Computed values

HSE06 hybrid DFT predicts that Zn substituting for Al in Co2FeAl in Fm-3m (1 in 8) (remark: doubtful: the cells may be in different spin or electronic states, so their differences needn't come from the stated change) has a density of states N(E) averaged over approximately E_F ± 0.4 eV of 0.255 states/eV per atom, a degree of spin polarisation around E_F of 4.84 % and a total spin moment per cell of 45.01 μ_B.